At the DFT-r2SCAN level, cubic Cs<sub>2</sub>TlYI<sub>6</sub> (Fm-3m) shows a ΔH<sub>f</sub> of -1.52 eV per atom.

According to DFT-r2SCAN, MgPtSi (Pnma) has a ΔH<sub>f</sub> of -0.77 eV per atom.

According to r2SCAN+U+rVV10, MnWCl5 (C2221) has a ΔH<sub>f</sub> of -1.23 eV per atom.

At the DFT-r2SCAN level, rhombohedral AgIrF<sub>6</sub> (R-3) shows a ΔH<sub>f</sub> of -1.61 eV per atom.